Q: What does PET-OMat-S (machine-learned potential) give for KNaBr<sub>3</sub> in R-3c, no. 167?
A: The atomic volume is 33.5 Å3/atom.

Q: What does PBE+U give for AuCu<sub>3</sub>V<sub>4</sub>O<sub>12</sub> in R-3, no. 148?
A: The atomic volume is 10.1 Å3/atom.

Task: estimate the SevenNet-l3i5 (machine-learned potential) result for GaAlSb<sub>2</sub> in P-4m2, no. 115.
Answer: atomic volume 29.9 Å3/atom

Q: What does SCAN give for KAgCl2 in P-3m1?
A: The calculated E<sub>g</sub> is 3.12 eV.